Calculated properties

crystal & symmetry & case & method & remark & result \\
\hline
molybdenum (Mo) & Im-3m & Hᵢ, p(H₂) = 1 bar, compound formation neglected & r²SCAN & - & log10 of the hydrogen solubility (atoms per host atom) at 100 °C -11.8; log10 of the hydrogen solubility (atoms per host atom) at 400 °C -7.8; log10 of the hydrogen solubility (atoms per host atom) at 800 °C -6.0 \\
gas-phase reaction Sc(OtBu)3 → Sc(OH)(OtBu)2 + Me2C=CH2 & - & - & CCSD(T)//PBE0-D3(BJ) & not checked against measurements & reaction enthalpy change, ΔH_rxn (298 K) 69.9 kJ/mol \\
elemental silicon (Si) & - & S_Si–Cᵢ complex, charge +1, spin 1/2, about Cs symmetry, nucleus: Si with 4 Si at 2.35 Å, 5.43 Å from the atom with the most spin, mean of 2 alike & HSE06 & the isotropic part lacks core polarization & weakest principal silicon-29 hyperfine coupling -3.99 MHz; middle principal silicon-29 HFC value by magnitude -4.35 MHz; ²⁹Si principal hyperfine coupling constant of largest magnitude -7.66 MHz \\
bare Ru(0001) slab & - & reaction Ru(tmm)(CO)3 → C7H5O3Ru* + H* (by C-H scission; Ru(tmm)(CO)3 = tricarbonyl(trimethylenemethane)ruthenium) at a full inhibitor layer of acetic acid (bound by AcOH → C2H3O2* + ½ H2; 7.6 per nm²), lateral cell area 1.57 nm², under 10 Pa of gas & transition-state theory on r²SCAN+rVV10 & not checked against measurements; from a constrained structure, not a true saddle; the inhibitors move aside, over an unknown barrier; with estimated vibrations & log10 of the frequency factor for reaction of the adsorbed molecule in s⁻¹ at 250 °C 12.5; log10(k/s⁻¹) from the adsorbed state at 250 °C -39.0 \\